Simulation summary

harmonic transition-state theory on rev-vdW-DF2 gives the reaction HN(CH3)2* → N(CH3)2* + H* on Al-terminated γ-TiAl(110) (remark: this method missed its lab check on barriers) a log10 k$_{f}$(200 °C) in s⁻¹ of 4.4, a log10 k$_{f}$(300 °C) in s⁻¹ of 5.9, a log10 k$_{f}$(400 °C) in s⁻¹ of 7.1, a lg(k$_{rev}$/s⁻¹) at 300 °C, site-normalised, unit coverages of 1.8 and a log10 of the reactive sticking probability at 300 °C of -1.5.
harmonic transition-state theory on optB88-vdW//rev-vdW-DF2 gives *Mo(CO)4 → *Mo(CO)3 + *CO on β-Mo2N(001) (Mo/N-terminated) (remark: the same calculation in rev-vdW-DF2 missed its lab check on barriers; a bond is so stretched that an adsorbate may be little more than its pieces; a ligand is bound by another atom than usual; the saddle has no imaginary mode on a rigid slab) a log10 k$_{f}$(200 °C) in s⁻¹ of 8.3, a log10 k$_{f}$(300 °C) in s⁻¹ of 9.1 and a log10 k$_{f}$(400 °C) in s⁻¹ of 9.7.
harmonic transition-state theory on rev-vdW-DF2 gives HCOO* → HCO* + O* on Ru(10$\bar{1}$5) (remark: this method missed its lab check on barriers; a much lower path may exist) a log10 k$_{f}$(200 °C) in s⁻¹ of 0.5, a log10 k$_{f}$(300 °C) in s⁻¹ of 2.6, a log10 k$_{f}$(400 °C) in s⁻¹ of 4.0 and a lg(k$_{rev}$/s⁻¹) at 300 °C, site-normalised, unit coverages of 0.5.
harmonic transition-state theory on optB88-vdW//rev-vdW-DF2 gives Mo(acac)3* + O* → Mo(CH$_{3}$C(O)CC(CH$_{3}$)O)(acac)2* + OH* on Mo(110) (acac: acetylacetonate) (remark: the same calculation in rev-vdW-DF2 missed its lab check on barriers; the barrier may be too low, as DFT didn't follow the whole path) a log₁₀(k$_{1}$/s⁻¹), forward step, per site with θ = 1 for each adsorbed reactant, T = 200 °C of -5.2, a log₁₀(k$_{1}$/s⁻¹), forward step, per site with θ = 1 for each adsorbed reactant, T = 300 °C of -2.1, a log₁₀(k$_{1}$/s⁻¹), forward step, per site with θ = 1 for each adsorbed reactant, T = 400 °C of 0.1 and a lg(k$_{rev}$/s⁻¹) at 300 °C, site-normalised, unit coverages of 4.9.
harmonic transition-state theory on rev-vdW-DF2 predicts that the reaction Ti(N(CH3)2)Cl* → Ti(N(CH3)2)* + Cl* on Al-terminated Al3Ti(110) (remark: this method missed its lab check on barriers; the program warned about an electronic state) has a log10 k$_{f}$(200 °C) in s⁻¹ of 2.7, a log10 k$_{f}$(300 °C) in s⁻¹ of 4.4, a log10 k$_{f}$(400 °C) in s⁻¹ of 5.6 and a lg(k$_{rev}$/s⁻¹) at 300 °C, site-normalised, unit coverages of 12.8.
harmonic transition-state theory on optB88-vdW//rev-vdW-DF2 predicts that the reaction RhCp(CO)2* → RhCp(CO)* + CO* on Rh(111) precovered with 3.8 NH per nm² (1.57 nm² cell) (remark: the same calculation in rev-vdW-DF2 missed its lab check on clean surfaces' barriers; may be too fast, as any rise to the separated fragments isn't counted) has a log10 k$_{f}$(200 °C) in s⁻¹ of 9.7, a log10 k$_{f}$(300 °C) in s⁻¹ of 10.2, a log10 k$_{f}$(400 °C) in s⁻¹ of 10.6 and a log10 of the reactive uptake coefficient at 300 °C, excluding site blocking by the layer of 0.0.
harmonic transition-state theory on RPBE//rev-vdW-DF2 predicts that CH$_{3}$CH$_{2}$CHC* → CH$_{3}$CHCHC* + H* on Ir(211) has a log10 k$_{f}$(200 °C) in s⁻¹ of 6.9, a log10 k$_{f}$(300 °C) in s⁻¹ of 8.0, a log10 k$_{f}$(400 °C) in s⁻¹ of 8.7 and a lg(k$_{rev}$/s⁻¹) at 300 °C, site-normalised, unit coverages of 4.8.
harmonic transition-state theory on r2SCAN+rVV10//rev-vdW-DF2 gives AlH$_{2}$Cl(ads) → AlH$_{2}$(ads) + Cl(ads) on Al-terminated Al$_{3}$Ta(110) (remark: the same calculation in rev-vdW-DF2 missed its lab check on barriers) a log10 k$_{f}$(200 °C) in s⁻¹ of 6.3, a log10 k$_{f}$(300 °C) in s⁻¹ of 7.4, a log10 k$_{f}$(400 °C) in s⁻¹ of 8.3, a lg(k$_{rev}$/s⁻¹) at 300 °C, site-normalised, unit coverages of 12.5 and a log10 of the reactive sticking probability at 300 °C of 0.0.
harmonic transition-state theory on RPBE//rev-vdW-DF2 predicts that Br* + NH$_{3}$* → HBr* + NH$_{2}$* on Si-terminated NbSi$_{2}$(10$\bar{1}$2) has a log₁₀(k$_{1}$/s⁻¹), forward step, per site with θ = 1 for each adsorbed reactant, T = 200 °C of -0.4, a log₁₀(k$_{1}$/s⁻¹), forward step, per site with θ = 1 for each adsorbed reactant, T = 300 °C of 1.9, a log₁₀(k$_{1}$/s⁻¹), forward step, per site with θ = 1 for each adsorbed reactant, T = 400 °C of 3.5 and a lg(k$_{rev}$/s⁻¹) at 300 °C, site-normalised, unit coverages of 7.6.
harmonic transition-state theory on rev-vdW-DF2 gives the reaction Ti(N(CH3)2)3(Cp)* + H* → Ti(N(CH3)2)2(Cp)* + HN(CH3)2* on Si-terminated C54-TiSi2(111) (remark: this method missed its lab check on barriers; the saddle is only one stage's, and another may be higher; DFT didn't follow the whole path) a log₁₀(k$_{1}$/s⁻¹), forward step, per site with θ = 1 for each adsorbed reactant, T = 200 °C of 5.5, a log₁₀(k$_{1}$/s⁻¹), forward step, per site with θ = 1 for each adsorbed reactant, T = 300 °C of 7.0, a log₁₀(k$_{1}$/s⁻¹), forward step, per site with θ = 1 for each adsorbed reactant, T = 400 °C of 8.1 and a lg(k$_{rev}$/s⁻¹) at 300 °C, site-normalised, unit coverages of 2.4.
harmonic transition-state theory on RPBE//rev-vdW-DF2 gives the reaction Si(CH3)(N(C(CH3)(NCH3))(CH3))* → Me-amd* + SiCH3* on Cu(111) (Me-amd: N,N'-dimethylacetamidinate) a log10 k$_{f}$(200 °C) in s⁻¹ of 6.7, a log10 k$_{f}$(300 °C) in s⁻¹ of 7.7, a log10 k$_{f}$(400 °C) in s⁻¹ of 8.4 and a lg(k$_{rev}$/s⁻¹) at 300 °C, site-normalised, unit coverages of 8.0.
harmonic transition-state theory on r2SCAN+rVV10//rev-vdW-DF2 predicts that the dissociation of adsorbed CH$_{3}$CH(CH$_{2}$)CH$_{2}$ into adsorbed CH$_{3}$C(CH$_{2}$)CH$_{2}$ and H on the Al/Ir-terminated IrAl(110) surface (remark: the same calculation in rev-vdW-DF2 missed its lab check on barriers) has a log10 k$_{f}$(200 °C) in s⁻¹ of 6.2, a log10 k$_{f}$(300 °C) in s⁻¹ of 7.2, a log10 k$_{f}$(400 °C) in s⁻¹ of 8.0 and a lg(k$_{rev}$/s⁻¹) at 300 °C, site-normalised, unit coverages of -0.5.